Compound & Symmetry & System & Functional & Result \\
\hline
CaMg$_2$Bi$_2$ intermetallic & P$\bar{3}$m1 & (0001) slab, slab thickness = 15.2 Å & GGA-PBEsol & average nearest-neighbor distance ⟨d$_{NN}$⟩ 2.944 angstrom; slab thickness between the outermost nuclei 12.74 angstrom; shortest interatomic distance 2.810 angstrom \\
potassium niobium oxide K$_3$NbO$_8$ & I$\bar{4}$2m & substitutional N impurity at the O site (3-fold site), 1/16 substitution & r²SCAN & total spin magnetic moment of the cell 1 Bohr magnetons; maximum local spin moment 0.348 Bohr magnetons \\
magnesium zinc nitride Mg$_3$ZnN & R$\bar{3}$m & substitutional In impurity at the Zn site, 1/7 substitution & PET-OMat-S (machine-learned potential) & substitutional energy -0.04 eV \\
B$_2$CLuNi$_2$ & I4/mmm & (100) slab, slab thickness = 5.2 Å & PET-OMat-S (machine-learned potential) & γ$_{surf}$ 2.14 J m⁻² \\
tantalum nitride TaN & - & slab cut parallel to the (10$\bar{1}$0) plane, ~8 Å thick, outermost Ta replaced by W & WC & density of electronic states g(E) within roughly 0.2 eV on either side of the Fermi level 0.750 states/eV per atom \\
BiSSbTe$_2$ & Pm & (010) slab, slab thickness = 14.7 Å & GGA-PBEsol & calculated direct gap E$_g$,dir 0.572 eV \\
Pt$_4$STe$_7$ & P3 & substitutional Se impurity at the Te site (site 2 of 3), 1/21 substitution & r2SCAN+D3(BJ) & unit cell dimension a 7.927 angstrom; c lattice constant 5.296 angstrom; average distance from the dopant site to its 3 nearest neighbors 2.556 angstrom; change in average atomic volume -0.490 % \\
As$_4$In$_7$Sb$_3$ & P1 & substitutional Cd impurity at the In site (site 2 of 4), 1/14 substitution & PET-MAD-S 1.6 (machine-learned potential) & substitutional energy 0.60 eV \\